Simulation summary

ilmenite-type MnGeO3, Sn replacing Ge, substituted fraction x = 1/8
functional: PBEsol
substitution energy: 0.52 eV

Mo2S2SeTe (P3m1), P replacing Te, substituted fraction x = 1/4
functional: SevenNet-l3i5 (machine-learned potential)
remark: doubtful: it includes the strain energy of another functional's geometry
substitution energy: -0.50 eV

SiC (P3m1), B replacing C (site 1 of 5), substituted fraction x = 1/20
functional: LDA
remark: doubtful
substitution energy: 2.09 eV

GeBi2Te4 (R-3m), Al substituting for Ge, 1 in 4
functional: LDA
substitution energy: -0.31 eV

zinc-blende SiGe, Sb replacing Si, substituted fraction x = 1/16
functional: SevenNet-0 (machine-learned potential)
substitution energy: 0.32 eV

B3 BeTe, Bi replacing Te, substituted fraction x = 1/16
functional: MACE-MPA-0 (machine-learned potential)
substitution energy: 2.26 eV

In3GaSe3S (P3m1), Sn replacing Ga, at a (0001) biaxial strain of -1.6% (ordered structure's axes), site fraction 1/4
functional: PBE+D3(BJ)
remark: doubtful
substitution energy: 1.27 eV

WMoS2Se2 (P3m1), Te replacing S (next to 3 Mo), substituted fraction x = 1/8
functional: PET-OMat-S+D3(BJ) (machine-learned potential)
substitution energy: 1.10 eV